| Compound | Symmetry | Functional | Remark | Energy of mixing ΔE_mix (reference states: ZrN and HfN, both in space group Fm-3m) [meV/atom] |
|---|---|---|---|---|
| ordered Hf₀.₅Zr₀.₅N | P4/mmm, No. 123 | DFT (LDA) | doubtful: it includes the strain energy of another functional's geometry | -0.686 |